DFT results

solid Co(SiF3)(CO)4, molecular crystal, space group Cmce, 4 formula units per primitive cell by rev-vdW-DF2 (remark: this method missed its lab check on differences between like compounds; melting and decomposition are ignored; this method overstates metal-organics' vapor pressures, on average over tenfold; this functional's sublimation energies depend on the pseudopotentials) → log10 vapour pressure (Pa) at -75 °C -0.7, log10 vapour pressure (Pa) at -25 °C 2.5, log10 vapour pressure (Pa) at 25 °C 4.6, T_sub(P_vap = 1 Torr) 241 K
InGaZnO₄ (P2/m, no. 10), v_O-v_Zn pair, Ga and Zn ordered in rows, charge +1, spin 1/2, on the O site with 2 Ga and 2 Zn at a mean 1.99 Å, about C1 symmetry, nucleus: In with 6 O at 2.13 to 2.23 Å, 2.22 Å from the atom with the most spin by hybrid DFT (HSE06) (remark: the isotropic part lacks core polarization) → ¹¹⁵In hyperfine A-tensor eigenvalue with the smallest absolute value -161 MHz, intermediate-magnitude principal value of the ¹¹⁵In hyperfine tensor -164 MHz, largest-magnitude principal component of the indium-115 hyperfine interaction -166 MHz
two-atom system of uncharged C and Bi in free space, lowest state found, E(AB) − E(A) − E(B) by scalar-relativistic LDA (remark: not checked against measurements) → interaction potential at an internuclear distance of 0.2 Å 7891.5 eV, interaction potential at an internuclear distance of 0.25 Å 4925.5 eV, interaction potential at an internuclear distance of 0.3 Å 3228.8 eV, interaction potential at an internuclear distance of 0.35 Å 2189.5 eV, interaction potential at an internuclear distance of 0.4 Å 1539.8 eV, interaction potential at an internuclear distance of 0.45 Å 1115.8 eV
TaN (P-6m2), free-standing 1.78 nm thick (10-10) film, 14 atomic layers, unlike faces with the top one Ta-terminated, 300 K, current along [1-210] by RPBE on rescaled r²SCAN geometries (remark: not checked against measurements) → ballistic Landauer conductance per width 9.76 G₀/nm, area-normalized ballistic conductance 0.421 ×10¹⁵ S/m², Sharvin conductance per unit area relative to the bulk value 10.2, σ/σ_bulk (same constant τ) 10.3
β-Si3N4(0001) with 6.0 NH2 and 6.0 NH per nm², surface N atom (bonded to 2 Si, and to Zn of the adsorbate; 1.4 Å below the adsorbate-free surface's top heavy atom) beside the adsorbed product of the step N-H* + ZnEt2 → N-ZnEt* + C2H6, coverage 0.67 per nm² by r²SCAN+rVV10 (remark: the product may have lower forms) → length of the shortest nitrogen–silicon bond 1.68 Å, largest bonded N–Si distance 1.69 Å, N–Zn bond length to the adsorbate 1.93 Å
gaseous Ti(OiPr)2⁻, anion of: diisopropoxotitanium by ωB97M-V//ωB97X-D3(BJ) → spin multiplicity of the lowest electronic state 2
substitutional fluorine impurity (F_O) in amorphous In-Ga-Zn-O of composition In:Ga:Zn = 1:3:6, charge -1, as a fluoride ion, with two electrons trapped near it, with F bonded to Zn at 2.01 Å, Zn at 2.14 Å, In at 2.53 Å by DFT (r2SCAN) (remark: a learned potential made the glass; in a larger cell the conduction band may take its electrons; the ion has left its site, so it's more like an interstitial near a neutral vacancy) → harmonic wavenumber of the highest localised defect vibration (host immobilised) 368 cm^-1, QTAIM charge of that F atom -0.81 e
gaseous C5Me5, name: pentamethylcyclopentadienyl radical by B2GP-PLYP-D3(BJ)//ωB97X-D3(BJ) (remark: not checked against measurements) → vertical ionization potential 6.92 eV, vertical electron affinity 1.10 eV, vertical detachment energy (VDE) of the anion 1.51 eV
charge-compensated Y-doped tetragonal ZrO₂ (P42/nmc) with Y on 6.25% of cation sites and vacancies on 1.56% of O sites, epitaxially strained to the (001) plane of the polar phase at 0% biaxial strain, in its own lowest-energy orientation, single Zr₃₀Y₂O₆₃ SQS by DFT (r2SCAN) (remark: not checked against measurements) → shortest pseudocubic lattice parameter 5.088 Å, second-longest pseudocubic lattice parameter 5.107 Å, max(a_pc, b_pc, c_pc) 5.296 Å
Ga₂O₃ cluster model Ga(OH)F(H₂O)-OGa(OH)₂(H₂O) in the intermediate state of its Ga–O bond-breaking reaction with F⁻ in water, 3 further explicit waters, etchant at 1 mol/L, a path on which the metal first binds the new group; at this point: with the bond whole and a new group other than water on the metal by B3LYP-D4/C-PCM → distance between the central Ga and the leaving O 1.918 Å
surface reaction MoO(CH₃)F₃* + H* ⟶ MoOF₃* + CH₄* on the Mo(110) slab by RPBE//rev-vdW-DF2 (remark: this method puts whole depositions too far uphill) → surface reaction energy ΔE, each adsorbate in its own cell -0.54 eV
monoclinic ZrO2 (P21/c), vacancy of O, charge -1, spin 1/2, on the O site with 4 Zr at a mean 2.21 Å, about C1 symmetry, nucleus: Zr with 6 O at 2.03 to 2.32 Å, 3.31 Å from the atom with the most spin by DD-PBE0 on HSE06 geometries → spin density integrated over the atom's Voronoi cell 0.087 electrons
neutral aqueous hydrolysis of Ge(OH)₂F–SiH₃ (a cluster mimicking SiGe) at the Ge–Si bond, extra explicit H2O: 3, medium: pure water, mechanism: associative by B3LYP-D4/C-PCM (remark: this method missed its lab check; ωB97M-V's barriers for Ge and SiGe are far above those from measured etch rates) → G(top) − G(bottom) at 25 °C for the two points that set the ωB97M-V barrier 200.6 kJ mol⁻¹
Rh (Fm-3m), free-standing 0.43 nm diameter [100] nanowire, 4 atoms per repeat by DFT (r2SCAN) (remark: magnetic here, unlike the bulk, perhaps spuriously) → density of states at the Fermi level 1.32 states/(eV atom)
amorphous multicomponent oxide with In, Ga and Zn cations in a mole ratio of 10:1:1, In atom (bonded to 5 O; 3.62 Å from the defect) at an O vacancy holding one H (charge -1; as H on metal; the missing O was bonded to 2 In and 1 Ga; nearest metals Ga at 2.0 Å, In at 2.7 Å, In at 3.0 Å, In at 3.1 Å and In at 3.4 Å) by HSE06 on r²SCAN geometries (remark: such values missed their lab check, which had only other elements; a learned potential made the glass; it may ionize in a larger cell; metals trap two of the electrons, and in HSE06 such forms are almost never as stable as charge +1; includes a lasting rearrangement of the glass) → ¹¹⁵In NMR quadrupolar coupling parameter C_Q 165 MHz
GaAs, Cuᵢ, charge +1, atom: Cu with 4 As at 2.50 to 2.51 Å and 6 Ga at 2.87 to 2.89 Å, part of the defect by DFT (r2SCAN) → net Bader charge on Cu in the ground state 0.29 e
gaseous tungsten hexafluoride (WF6), W atom (bonded to 6 F), isolated gas-phase molecule by r²SCAN on r²SCAN+rVV10 geometries → net Bader charge of the tungsten atom in the ground state 3.43 e, Bader charge of W with the core hole (hole charge included) 3.32 e
(Y, Nb) co-doped monoclinic Hf₀.₅Zr₀.₅O₂ (P21/c) with 12.5% Y and 12.5% Nb on the cation sites, no applied stress, one SQS realization with cell contents Hf₁₂Zr₁₂Y₄Nb₄O₆₄ by r²SCAN+rVV10 → mean Bader net atomic charge on yttrium 2.23 e, mean Bader net atomic charge on hafnium 2.72 e, mean Bader net atomic charge on zirconium 2.68 e, mean Bader net atomic charge on niobium 2.87 e, mean Bader net atomic charge on oxygen -1.33 e
cubic diamond (C), Pt_C by G0W0@r²SCAN + r²SCAN relaxation energies (remark: spin-orbit coupling matters here, and is left out; less sure for a partly filled d or f shell; the host's gap may be too narrow; not converged with the cell's size; not checked against measurements) → (+1/0) donor level above the valence band 2.86 eV
hydrogenated amorphous silicon, with 10% H (modelled as H12Si108), one Ne atom, at one cell's bottleneck, in a ring of 16 Si atoms, centred 1.38 Å from the nearest atom of the undisturbed glass, closest contact Ne to H 2.00 Å by transition-state theory on r²SCAN+rVV10 (remark: not checked against measurements; a learned potential made the glass; uncertain by an order of magnitude or more; a real film may be far more permeable) → decimal logarithm of the permeability P (mol m⁻¹ s⁻¹ Pa⁻¹) of that simulation cell in the dilute-gas limit at 25 °C -30.0, decimal logarithm of the permeability P (mol m⁻¹ s⁻¹ Pa⁻¹) of that simulation cell in the dilute-gas limit at 200 °C -24.0, decimal logarithm of the permeability P (mol m⁻¹ s⁻¹ Pa⁻¹) of that simulation cell in the dilute-gas limit at 400 °C -21.0
the transition state for diffusion of O into the Ir(111) surface, 1.7 O atoms/nm², between its most stable site up to 2.15 Å deep and that 2.15 to 4.3 Å deep by rev-vdW-DF2 (remark: magnetic, but relaxed without spin; the saddle leads to a state with a displaced host atom) → z(O) − z(top atoms of clean surface) -1.64 Å, distance between O and the closest Ir atom 1.96 Å, AIM atomic charge q_O -0.80 e
C54 TiSi2 (Fddd), vacancy of Si by DFT (r2SCAN) (remark: not checked against measurements) → minimum principal component of the elastic dipole tensor (positive = expansive) -1.6 eV, middle principal value of the elastic dipole tensor P_ij (positive = expands the crystal) -1.1 eV, largest principal value of the elastic dipole tensor (positive for lattice expansion) 2.2 eV
zinc-blende CdS (F-43m), Sb on Cd's site by DFT (r2SCAN) → Bader charge of the Sb atom in charge state +3 1.70 e, Bader charge of the Sb atom in charge state +2 1.42 e, Bader charge of the Sb atom in charge state +1 1.26 e
substitutional fluorine impurity (F_O) in amorphous In-Ga-Zn-O of composition In:Ga:Zn = 4:1:1, original O coordination: 1 Ga at 1.98 Å, 1 Zn at 2.05 Å, 2 In at 2.11 and 2.21 Å, electron chemical potential at the CBM, referred to half a molecule each of F₂ and O₂ by hybrid DFT (HSE06) (remark: a learned potential made the glass; not checked against measurements; one site in one model; may include the glass's own relaxation) → defect formation energy E^f[X^q] for q = +1 -1.08 eV, defect formation energy E^f[X^q] for q = -1 0.50 eV